First-principles data

According to r²SCAN+U, Ca1 La8 Mn7 O24 [P-1] has a theoretical energy gap of 0.08 eV.